According to r2SCAN+rVV10, I adsorbed on clean Ir(100), coverage 0.9 nm⁻² (surface area of 1.18 nm² per cell) (remark: from a provisional projection) has a bond-averaged I-Ir ICOHP for added I atoms with Ir coordination number 4 of -1.69 eV and a mean ICOBI per I–Ir bond, added I with 4 Ir neighbors of 0.28.